Computed values

Compound	Symmetry	System	Method	Remark	Result
epsilon-iron monosilicide	-	iridium incorporated on the silicon sublattice, Ir doping level: 6.25%	HLE17	doubtful: the moment doesn't fit the electron count, so bands are partly filled on this k-mesh	total spin moment per cell 23.67 μB; maximum spin magnetic moment on a single atom 2.325 μB
KNaTiF6	P312	neutral copper interstitial, 27 atoms per supercell	PBEsol+DMFT	-	largest persistent d-electron local moment in the paramagnet 0.964 μB; instantaneous d-shell moment (maximum over sites) 1.288 μB
LiBa2ReN4	P21/m	tungsten incorporated on the rhenium sublattice, W doping level: 12.5%	r2SCAN	-	calculated largest eigenvalue gap in the neighborhood of the Fermi level 1.683 eV; calculated electronic gap between occupied and empty levels 0.484 eV
Ti4CO (110)	I41md	t_film = 9.9 Å	SOGGA	-	workfunction 3.22 eV
Pt2AgGa2	P4/mbm	(100) surface, 3.7 Å film	PBEsol	-	workfunction 4.88 eV
γ-Ba4Ta2O9	P63/m	hydrogen incorporated on the oxygen sublattice (5-fold site), 1 out of 18	MACE-MPA-0 (machine-learned potential)	-	substitution energy 4.86 eV
YHOSe (010)	P21/m	t_film = 5.9 Å	PBEsol	-	surface energy per unit area 0.74 J/m2
Ag7Al	I4/mmm	-	PBEsol	-	compression modulus 119 GPa
YIrSi3	I4mm	-	r2SCAN+D3(BJ)+SOC	-	D(E) averaged from about 0.4 eV below to about 0.4 eV above EF 0.261 states/eV per atom
NbW3Te8	-	2D sheet	PBEsol	-	workfunction 4.79 eV
AuCuGa2O4	P-6m2	-	HISS+SOC	-	calculated Eg^dir 2.905 eV; mh* (harmonic average over directions) 0.381 m₀
PtNiGe	P4/nmm	-	AM05+SOC	-	D(E) averaged from about 0.4 eV below to about 0.4 eV above EF 0.238 states/eV per atom
Mg5Sc4 (110)	I4/mmm	t_film = 13.3 Å	PBEsol	-	surface energy per unit area 1.35 J/m2
NaAgF2	P63/mmc	-	DD-r2SCANH	-	calculated largest eigenvalue gap in the neighborhood of the Fermi level 5.471 eV; calculated electronic gap between occupied and empty levels 5.471 eV
corundum-type Ti2O3	R-3c	Sn substituting for Ti, 1 in 16	r2SCAN	doubtful: the average over energy may be far from the value at the Fermi level itself, and can even change the other way	D(E) averaged from about 0.4 eV below to about 0.4 eV above EF 0.450 states/eV per atom
In8Te2Se3S3	-	N substituting for Se (site 3 of 3) in a sheet, 1 in 6	LDA	doubtful	ionisation energy 5.53 eV